Simulation summary

According to PET-OMAD-S (machine-learned potential), ZrAuGe2 (P4/nmm) has a lowest zone-centre optic mode frequency (negative when imaginary) of 30.23 cm⁻¹. According to DFT-r2SCAN, a TiPdNiSn(110) slab (F-43m) (film thickness 11.0 Å) has a mean nearest-neighbor separation of 2.610 angstrom, a slab thickness between the outermost nuclei of 9.235 angstrom and a smallest interatomic separation of 2.507 angstrom. At the DFT-HSE06 level, a LaPdAs(11-20) slab (P63/mmc) (film thickness 4.4 Å) shows a computed smallest direct gap of 1.233 eV. According to rVV10, a Va_Zr^0 center in ZrMoSeTe3 (P3m1) (24 atoms per supercell, pure elements as reference) has an E_form of 3.5 eV.